compound  symmetry  case  theory  remark  ρ_0 [μΩ cm]  concentration-normalised residual resistivity of the defects [μΩ cm per % of sites]
RuAl  Pm-3m, No. 221  randomly distributed B interstitials, 6.1 defects per 100 lattice sites, static lattice, directionally averaged  PBEsol + Kubo-Greenwood  not checked against measurements  18.8  3.1
Al  Fm-3m, No. 225  random distribution of Hf on the Al sublattice, 2.9 defects per 100 lattice sites, static lattice, directionally averaged  PBEsol + Kubo-Greenwood  -  13.1  4.5
Al3Sc  Pm-3m, No. 221  random distribution of S on the Al sublattice, mean over directions with stationary atoms, defect-to-lattice-site ratio 2.9:100, or 4% of the aluminum positions  LDA + Kubo-Greenwood on PBEsol geometries  -  39.4  14
Rh  Fm-3m, No. 225  random distribution of Ar on the Rh sublattice, 5.8 defects per 100 lattice sites, static lattice, directionally averaged  LDA + Kubo-Greenwood on PBEsol geometries  -  22.7  3.9